Calculated properties

* monoclinic SmCs3P2S8 (space group P2_1/c): r²SCAN+rVV10 mean Bader basin volume V_Bader of Cs 36.9 Å3, mean Bader basin volume V_Bader of Sm 17.8 Å3, mean Bader basin volume V_Bader of P 9.9 Å3, mean Bader basin volume V_Bader of S 31.1 Å3
* CsCuGaF6 (space group Imma): r²SCAN Ga–F nearest-neighbor distance 1.87 Å, Cu–F nearest-neighbor distance 1.89 Å, Cs–F nearest-neighbor distance 3.08 Å
* orthorhombic ZnPd6Ti5 (space group Immm): r²SCAN worst-axis resistivity scaling figure of merit ρ_0 × λ 21.5 ×10⁻¹⁶ Ω m²
* tetragonal RuCaBN (space group P4/nmm): r²SCAN Im ε_inter at ħω = 0.5 eV 38, Im ε_inter at ħω = 0.75 eV 28, Im ε_inter at ħω = 1 eV 15, Im ε_inter at ħω = 1.25 eV 9.9, Im ε_inter at ħω = 1.5 eV 8.3, Im ε_inter at ħω = 2 eV 7.2
* cubic ordered RhGa0.5Al0.5 (space group Fm-3m): r²SCAN (remark: metallic, and in good metals electrons carry most of the heat) Pugh ratio (K/G) 2.20, longitudinal wave speed c_L 6.07 km/s, transverse elastic wave velocity v_t 3.23 km/s, mean sound velocity v_m 3.61 km/s, Debye characteristic temperature 453 K, κ_ph,min 1.2 W/(m K)
* monoclinic UCs2O2Cl4 (space group C2/m): HSE theoretical direct band gap 4.19 eV, theoretical band-gap energy (incl. SOC) 3.85 eV, theoretical E_g^dir (with SOC) 3.86 eV
* orthorhombic RuYSi2 (space group Pnma): r²SCAN real part of the dielectric constant at a wavelength of 633 nm -0.15, absorptive part ε_2 of the complex permittivity for 633 nm light 16
* rhombohedral Rh2Cr2N (space group R-3m): r²SCAN relative change in magnetic moment per unit volumetric strain, (dM/M)/(dV/V) 1.96, inverse volume compressibility 211 GPa
* orthorhombic Ba2HCl3 (space group Ibam): r²SCAN+rVV10 average Ba Bader charge 1.57 e, average H Bader charge -0.71 e, average Cl Bader charge -0.81 e
* orthorhombic CsBBr3 (space group Pnnm): r²SCAN+rVV10 energy above the hull (EAH) 5 meV atom⁻¹, cohesive energy of the solid 3.50 eV per atom, crystallographic density D_x 4.20 g/cm3
* Tb3FeB7 (space group Cmcm): r²SCAN Tb-5d N(E_F) per eV per Tb atom 0.33, Fe-3d N(E_F) per eV per Fe atom 0.41, B-2p N(E_F) per eV per B atom 0.068
* Sc2CoAu (space group P4/mmm): r²SCAN net spin moment 0.29 μ_B/atom
* orthorhombic Cu3GeTe4 (space group Pmn2_1): r²SCAN+rVV10 average Cu Bader charge 0.20 e, average Ge Bader charge 0.39 e, average Te Bader charge -0.25 e
* orthorhombic MoNbTi2 (space group Cmcm): r²SCAN average Ti Bader charge 0.81 e, average Nb Bader charge -0.46 e, average Mo Bader charge -1.16 e
* orthorhombic Bi3Zr2Hf (space group Cmcm): r²SCAN+rVV10 worst-axis resistivity scaling figure of merit ρ_0 × λ 39.1 ×10⁻¹⁶ Ω m²
* tetragonal Pt2ZrSr (space group P4/mmm): r²SCAN absolute value of eQV_zz/h at the zirconium nucleus 26.2 MHz, highest Zr NQR frequency 7.85 MHz
* Mn3CoRu2As3 (space group Amm2): r²SCAN Mn 3d electron count per atom (filled states) 5.5, occupied Mn 3d band center relative to the Fermi level -3.33 eV, Co 3d electron count per atom (filled states) 8.0, occupied Co 3d band center relative to the Fermi level -1.93 eV, Ru 4d electron count per atom (filled states) 7.5, occupied Ru 4d band center relative to the Fermi level -2.76 eV
* CdC7H2O6·3H2O (space group P1): r²SCAN single-crystal elastic constant C24 8.8 GPa, single-crystal elastic constant C25 -2.0 GPa, single-crystal elastic constant C26 -13.7 GPa, single-crystal elastic constant C34 24.6 GPa, single-crystal elastic constant C35 3.1 GPa, single-crystal elastic constant C36 -8.7 GPa
* monoclinic MnCuLaSe3 (space group P2_1/m): HSE theoretical direct band gap 1.60 eV
* orthorhombic MgLiGe (space group Pmmn): r²SCAN reflection dip wavelength λ_dip 580 nm, dip reflectance 41 %
* monoclinic C14H12N2O6Zn (space group C2/c): r²SCAN+rVV10 Pugh ratio (K/G) 2.96, longitudinal wave speed c_L 4.72 km/s, transverse elastic wave velocity v_t 2.28 km/s, mean sound velocity v_m 2.56 km/s, Debye characteristic temperature 364 K, κ_ph,min 1.2 W/(m K)
* BaNi3Al2 (space group P6/mmm): r²SCAN Ni–Al nearest-neighbor distance 2.46 Å, Ba–Al nearest-neighbor distance 3.20 Å
* tetragonal Sn12MgLa3 (space group P4/mmm): r²SCAN hyperbolic bandwidth 0.00 eV, average interband ε₂ between 800 and 2500 nm 68
* trigonal AlGeP (space group P3m1): r²SCAN shifted to the HSE06 gap theoretical absorption edge offset above E_g 0.51 eV, absorption threshold for vertical transitions at α = 10 μm⁻¹ 2.87 eV, direct-transition absorption coefficient α(589 nm) 3.4 per μm, ideal solar cell efficiency for a 0.5 μm thick absorber with direct absorption only 17.1 %
* Rb2PbBr4 (space group Pbam): r²SCAN+rVV10 mean Bader basin volume V_Bader of Rb 28.2 Å3, mean Bader basin volume V_Bader of Pb 26.0 Å3, mean Bader basin volume V_Bader of Br 42.4 Å3
* orthorhombic AgGeS2 (space group Pmn2_1): r²SCAN Ge–S nearest-neighbor distance 2.21 Å, Ag–S nearest-neighbor distance 2.52 Å
* tetragonal AuCs2F4 (space group P4/mmm): r²SCAN V_zz at the Cs nucleus 2.79 ×10²¹ V/m², asymmetry parameter of the electric field gradient at Cs 0.20, absolute value of eQV_zz/h at the cesium nucleus 0.231 MHz, highest Cs NQR frequency 0.049 MHz, V_zz at the F nucleus 13.5 ×10²¹ V/m², asymmetry parameter of the electric field gradient at F 0.06
* tetragonal InIr2Ta2Sb (space group I-42d): r²SCAN single-crystal elastic constant C11 292 GPa, single-crystal elastic constant C12 146 GPa, single-crystal elastic constant C13 147 GPa, single-crystal elastic constant C33 290 GPa, single-crystal elastic constant C44 84.9 GPa, single-crystal elastic constant C66 85.7 GPa
* hexagonal Ag3MgCa2 (space group P6_3/mmc): r²SCAN plasma energy ħω_p 4.65 eV, r.m.s. Fermi speed 5.75 ×10⁵ m/s, ρλ 15.0 ×10⁻¹⁶ Ω m², minimum plasma frequency 4.51 eV, highest plasma frequency ω_p in any direction 4.92 eV, best-axis ρλ 13.5 ×10⁻¹⁶ Ω m²
* tetragonal Sn2Ga4RhLa2 (space group I4/mmm): r²SCAN heat of formation -0.66 eV per atom
* monoclinic ZnAu6Sb (space group C2/m): r²SCAN average Au Bader charge -0.22 e, average Zn Bader charge 0.68 e, average Sb Bader charge 0.67 e
* orthorhombic AgTlKCl4 (space group Cmcm): r²SCAN+rVV10 V_zz at the Ag nucleus -4.89 ×10²¹ V/m², asymmetry parameter of the electric field gradient at Ag 0.00